Compound & Symmetry & System & Functional & Lowest optical phonon at the zone centre (negative if imaginary) [cm⁻¹] \\
\hline
PbCuNi$_{2}$ & I4/mmm & - & PET-OMat-S (machine-learned potential) & 111.1 \\
B$_{6}$Si & R-3m & - & HISS & 257.8 \\
MoSc$_{2}$Si$_{5}$ & I4mm & - & DFT-PBEsol & -85.23 \\
In$_{6}$Ir & P4/mmm & 2 GPa & DFT-PBEsol & 38.10 \\
ScZr2HgN & P4/mmm & - & hybrid DFT (HSE06) & 105.6 \\
ordered Hf$_{0.5}$Zr$_{0.5}$SSe & Cm & uniaxial [010] strain of +3%, laterally clamped & r2SCAN+D3(BJ) & 61.70 \\
SnCdSe$_{2}$ & P4/mmm & - & DFT-PBEsol & 40.51 \\
ordered Ge$_{0.25}$Sn$_{0.625}$Si$_{0.125}$ & Cmm2 & - & SevenNet-0 (machine-learned potential) & 32.27 \\
Sc3Ni2Zn & P4/mmm & -2.4% biaxial strain in the (100) plane & DFT (r2SCAN) & 91.55 \\
SnAu$_{2}$MgTe$_{4}$ & I-4 & - & DFT (r2SCAN) & 14.80 \\
SnPd$_{2}$Ca & R-3m & +1.5% uniaxial strain parallel to [1-100] & DFT (r2SCAN) & 74.24 \\
Ni$_{2}$GeSb & P-6m2 & - & DFT-PBEsol & 144.0 \\